DFT results

formula & symmetry & system & theory & remark & result \\
\hline
VPd5Cu4(110) surface & P4/mmm, #123 & 8.5 Å slab & PBEsol & - & γ_surf 1.7 J/m² \\
NbCr & Pm-3m, #221 & neutral antisite Cr on the Nb sublattice, 32 atoms/cell & r2SCAN-L & - & density of states within about 0.4 eV of the Fermi energy 1.048 states/eV per atom \\
Ag5In2Sn & Pmmm, #47 & neutral antisite Ag on the Sn sublattice, 32-atom supercell, elemental reference states & HSE06 & doubtful: it includes the strain energy of another functional's geometry & formation energy E_f -0.4 eV \\
Cs2BrClF2 & I4mm, #107 & - & DD-r2SCANH & - & calculated largest spacing between adjacent energy levels near the Fermi level 6.406 eV; calculated highest occupied to lowest unoccupied eigenvalue gap 6.406 eV \\